First-principles data

hydroxylated (101) face of α-cristobalite SiO2 with 4.9 OH nm⁻² present as single silanols, band of the Mo-O stretch of O bonded to Mo (one mode per cell) at the reacting site before the step O-MoOCl3* + NH3 → O-MoOCl2(NH2)* + HCl (earlier: MoOCl4 binds at O-H and loses Cl as HCl), A_cell = 1.6 nm²; rev-vdW-DF2; mean internuclear distance r of the bonds taking part in the stretch 1.666 Å